DFT results

A Lu-for-Nb substitution in triclinic Nb2Cu3O8 in P-1, No. 2 (1 out of 4) was studied in PBEsol+U (remark: not the ground state; doubtful), where its net spin moment of the cell equals 2 μB and its largest spin moment on one atom equals 0.677 μB.

Within GGA-PBEsol, Cu substituting for Pd in Rb2PdCl4F2 in C2/m (1 in 4) is found to have a net spin moment of the cell of 1.024 μB and a largest spin moment on one atom of 0.486 μB.

A K-for-Sr substitution (site 3 of 3) in δ-strontium metasilicate (1 out of 6) was studied in r2SCAN meta-GGA, where its net spin moment of the cell equals 1 μB and its largest spin moment on one atom equals 0.244 μB.

A neutral Te-site vacancy in tetragonal Ba2SeTe in P4/mmm, No. 123 (simulation box of 32 atoms) was studied in r2SCAN meta-GGA (remark: doubtful), where its net spin moment of the cell equals 0.217 μB and its largest spin moment on one atom equals 0.006 μB.

Within SOGGA, a vanadium-for-Mg substitution in rocksalt magnesium selenide (1 out of 16) is found to have a net spin moment of the cell of 3 μB and a largest spin moment on one atom of 2.504 μB.

Within GAM, Ti substituting for V in CaV2O6 in C2/m (1 in 6) is found to have a net spin moment of the cell of 1 μB and a largest spin moment on one atom of 0.430 μB.

Within mBJ, the neutral H interstitial in rhombohedral TlKCl2 in R-3m, No. 166 (simulation box of 28 atoms) is found to have a net spin moment of the cell of 1 μB.

Within DFT-LDA, Cl substituting for S (site 8 of 10) in Hf2ZrTi2S10 in P3m1 (1 in 30) (remark: doubtful) is found to have a net spin moment of the cell of 0.313 μB and a largest spin moment on one atom of 0.063 μB.

Within SOGGA, a neutral Cl-site vacancy in orthorhombic Rb2GeClBr3 in Immm, No. 71 (simulation box of 35 atoms) (remark: doubtful) is found to have a net spin moment of the cell of 0.332 μB and a largest spin moment on one atom of 0.044 μB.

A Zn-for-Si substitution (site 2 of 2) in moganite (silicon dioxide) (1 out of 18) was studied in DFT-LDA, where its net spin moment of the cell equals 2 μB and its largest spin moment on one atom equals 0.412 μB.

Within r2SCAN meta-GGA, a K-for-Lu substitution in scheelite-type lutetium vanadate in I4_1/a, No. 88 (1 out of 8) is found to have a net spin moment of the cell of 2 μB and a largest spin moment on one atom of 0.132 μB.

Within mTASK, a B-for-C substitution in monoclinic SrCF in C2/m, No. 12 (1 out of 8) is found to have a net spin moment of the cell of 0.999 μB and a largest spin moment on one atom of 0.457 μB.

Within GGA-PBEsol, a neutral As-site vacancy (site 5 of 7) in rhombohedral Al4In4PAs7 in R3m, No. 160 (simulation box of 48 atoms) (remark: doubtful: the moment doesn't fit the electron count, so bands are partly filled on this k-mesh) is found to have a net spin moment of the cell of 0.506 μB and a largest spin moment on one atom of 0.045 μB.

A N-for-O substitution (6-fold site) in orthorhombic CoLa2O4 (1 out of 16) was studied in GGA-PBEsol (remark: doubtful), where its net spin moment of the cell equals 7.065 μB.

Within SOGGA, a neutral Hg-site vacancy in tetragonal HgMgS2 in I-42d, No. 122 (simulation box of 40 atoms) (remark: doubtful: the moment doesn't fit the electron count, so bands are partly filled on this k-mesh) is found to have a net spin moment of the cell of 1.852 μB and a largest spin moment on one atom of 0.164 μB.

Within r2SCAN meta-GGA, an O-for-N substitution in rhombohedral Ba4N2FBr in R-3m, No. 166 (1 out of 8) (remark: doubtful) is found to have a net spin moment of the cell of 0.000 μB and a largest spin moment on one atom of 0.000 μB.